Computed values

According to one-shot HSE06 on r2SCAN+rVV10 orbitals and geometries, a freestanding (10-10)-oriented film of wurtzite AlN (P63mc, 6 cation layers thick) (3×2 lateral cell (92 Å²), no adsorbates, 1 substitutional Ga at Al sites, dopants in the film centre) (remark: not checked against measurements) has a solution energy (taking up wurtzite GaN and giving off wurtzite AlN) of 0.042 eV per Ga.